DFT results

monoclinic AgAl [P2₁/m], neutral Ne in an interstitial position, 32-atom cell by DFT-PBEsol => density of states within about 0.4 eV of the Fermi level 0.232 states/eV per atom
tetragonal Mg₂ScZn [I4/mmm] by DFT-r2SCAN => density of states within about 0.4 eV of the Fermi level 0.477 states/eV per atom
Heusler MnCo₂Si by DFT-r2SCAN => density of states within about 0.4 eV of the Fermi level 0.308 states/eV per atom, spin polarisation near the Fermi level 84.33 %, largest spin moment on one atom 3.169 μB; vs observed: ordered moment 3.6 μB (L21, for Mn)
rhombohedral Cu₄GaP₁₀ [R3m] by DFT-r2SCAN => density of states within about 0.4 eV of the Fermi level 0.329 states/eV per atom